With r2SCAN, we obtain for the point defect Ag_{Au} (site 1 of 4) in trigonal Au4In3Sn3 (P3m1) (site fraction 1/12) a density of states within about 0.4 eV of the Fermi level of 0.349 states/eV per atom.

With r2SCAN, we obtain for the point defect Pt_{Pd} (site 2 of 3) in rhombohedral Zr3Pd4 (R-3) (site fraction 1/16) a density of states within about 0.4 eV of the Fermi level of 0.697 states/eV per atom.

With MGGAC, we obtain for the point defect Ge_{Co} in hcp cobalt metal (P63/mmc) (site fraction 1/36) a density of states within about 0.4 eV of the Fermi level of 0.851 states/eV per atom, a spin polarisation near the Fermi level of -68.29 % and a largest spin moment on one atom of 1.870 μB.

Calculations on the point defect La_{Ti} in B1 titanium(IV) carbide (site fraction 1/16) with HSE06 yield a density of states within about 0.4 eV of the Fermi level of 0.137 states/eV per atom.

Calculations on rhombohedral Al8C3N4 (R-3m) with PBEsol yield a density of states within about 0.4 eV of the Fermi level of 0.093 states/eV per atom.

With r2SCAN, we obtain for the point defect Cd_{Au} (4-fold site) in orthorhombic Ca2PdAu3Ga4 (C222) (site fraction 1/9) a density of states within about 0.4 eV of the Fermi level of 0.396 states/eV per atom.

Calculations on the point defect Au_{Ni} in trigonal RuNiCu8Al2 (P3m1) (site fraction 1/4) with HSE06 yield a density of states within about 0.4 eV of the Fermi level of 0.341 states/eV per atom.

With HSE06, we obtain for the point defect Ni_{Cu} (site 1 of 4) in trigonal PdAu2Cu4Sn5 (P3m1) (site fraction 1/12) a density of states within about 0.4 eV of the Fermi level of 0.341 states/eV per atom.

With LAK, we obtain for monoclinic Cs3Bi2 (C2/c) a density of states within about 0.4 eV of the Fermi level of 0.883 states/eV per atom.

With r2SCAN, we obtain for tetragonal LaRuSn3 (I4mm) a density of states within about 0.4 eV of the Fermi level of 0.422 states/eV per atom.

Calculations on the point defect F_{O} (site 4 of 4) in tetragonal Ba2Nb5O9 (P4/mmm) (site fraction 1/18) with HISS yield a density of states within about 0.4 eV of the Fermi level of 0.122 states/eV per atom.

With PBEsol, we obtain for the point defect Nb_{Ti} (site 2 of 3) in trigonal Ti3TaAl2C2 (P3m1) (site fraction 1/12) a density of states within about 0.4 eV of the Fermi level of 0.359 states/eV per atom.

Calculations on the point defect Mo_{Zr} in hexagonal Zr3O (P6322) (site fraction 1/18) with BEEF-vdW yield a density of states within about 0.4 eV of the Fermi level of 0.702 states/eV per atom.

With MS0, we obtain for tetragonal Y3AgPd8Bi4 (I4/mmm) a density of states within about 0.4 eV of the Fermi level of 0.456 states/eV per atom.

With r2SCAN, we obtain for rhombohedral tantalum disulphide (R-3m) a density of states within about 0.4 eV of the Fermi level of 0.450 states/eV per atom.

With PBEsol, we obtain for rhombohedral Cu5Ge (R32) a density of states within about 0.4 eV of the Fermi level of 0.275 states/eV per atom.

Calculations on the point defect F_{O} (1-fold site) in trigonal SrFeCr2O8 (P-3) (site fraction 1/24) with r2SCAN yield a density of states within about 0.4 eV of the Fermi level of 0.225 states/eV per atom, a spin polarisation near the Fermi level of -55.34 %, a net spin moment of the cell of 15 μB and a largest spin moment on one atom of 3.775 μB.

With r2SCAN, we obtain for the point defect Pb_{Mg} in rhombohedral Mg2AuZn3 (R-3m) (doped with 25% lead) a density of states within about 0.4 eV of the Fermi level of 0.279 states/eV per atom.

With r2SCAN, we obtain for the point defect Pb_{Ga} (site 2 of 2) in monoclinic In2GeGa2Te5 (Cm) (site fraction 1/6) a density of states within about 0.4 eV of the Fermi level of 0.309 states/eV per atom.

Calculations on a two-dimensional crystal of Nb2RhS6 with r2SCAN yield a density of states within about 0.4 eV of the Fermi level of 0.306 states/eV per atom.

Calculations on Ta3VB4 (Cm) with r2SCAN yield a density of states within about 0.4 eV of the Fermi level of 0.247 states/eV per atom and an energy of mixing from TaB and VB in the Cmcm structure of 34.61 meV/atom.

With r2SCAN, we obtain for the point defect Bi_{Si} (site 1 of 3) in rhombohedral PtNi2Si3 (R3m) (site fraction 1/12) a density of states within about 0.4 eV of the Fermi level of 0.383 states/eV per atom.

Calculations on trigonal SrCaPt8B2 (P-31m) with r2SCAN+D3(BJ) yield a density of states within about 0.4 eV of the Fermi level of 0.469 states/eV per atom.

Calculations on the point defect Zr_{Y} in tetragonal YCu2O4 (I41/a) (site fraction 1/4) with r2SCAN yield a density of states within about 0.4 eV of the Fermi level of 0.202 states/eV per atom, a spin polarisation near the Fermi level of 85.92 %, a net spin moment of the cell of 5 μB and a largest spin moment on one atom of 0.526 μB.

Calculations on the point defect Mg_{Pt} in L12 Pt3Ag (site fraction 1/24) with r2SCAN-L yield a density of states within about 0.4 eV of the Fermi level of 0.832 states/eV per atom.

Calculations on the neutral point defect Li_{i} in monoclinic Sb3AsTe3 (C2/m) (cell size N_atoms = 42) with BEEF-vdW yield a density of states within about 0.4 eV of the Fermi level of 0.351 states/eV per atom.

With r2SCAN, we obtain for the neutral point defect V_{Cu} (site 3 of 6) in monoclinic Cu11Ga3 (Pm) (cell size N_atoms = 28) a density of states within about 0.4 eV of the Fermi level of 0.296 states/eV per atom.

Calculations on TiFe4Zn (F-43m) with BEEF-vdW (remark: doubtful) yield a density of states within about 0.4 eV of the Fermi level of 0.842 states/eV per atom, a spin polarisation near the Fermi level of -15.23 % and a largest spin moment on one atom of 1.839 μB.

With LAK, we obtain for tetragonal Fr3Bi (I4/mmm) a density of states within about 0.4 eV of the Fermi level of 0.681 states/eV per atom.

Calculations on rhombohedral Zn2Ga3Al6 (R-3m) with PBEsol yield a density of states within about 0.4 eV of the Fermi level of 0.369 states/eV per atom.

Calculations on a neutral Ga interstitial in Mg3Y3Au2Ga (P-62m) (27-atom cell) with HSE06 yield a density of states within about 0.4 eV of the Fermi level of 0.450 states/eV per atom.

With PBEsol, we obtain for the neutral point defect V_{Zn} (site 1 of 3) in monoclinic Sr2CaZn9 (C2/m) (cell size N_atoms = 36) a density of states within about 0.4 eV of the Fermi level of 0.480 states/eV per atom.